We ran r2SCAN+rVV10 on a neutral missing Cu atom (next to 8 Al and 3 Co) in RuCoCu2Al6 intermetallic (space group P3m1) (30-atom cell, from the pure elements) and found that its formation energy is 1.5 eV. When a neutral Cu interstitial in SnGe14Si (space group R3m) (48-atom cell, from the pure elements) is calculated with r2SCAN+rVV10 (remark: doubtful: it includes the strain energy of another functional's geometry), the formation energy is 1.9 eV. When a neutral missing Cu atom (4-fold site) in manganese copper selenide (Mn3Cu3Se8) (space group R-3m) (28-atom cell, from the pure elements) is calculated with SevenNet-l3i5 (machine-learned potential), the formation energy is 0.5 eV. When neutral O at an interstitial site in barium yttrium copper germanide (BaYCu2Ge2) (space group P-3m1) (24-atom cell, from the pure elements) is calculated with r2SCAN meta-GGA (remark: doubtful), the formation energy is -3.6 eV.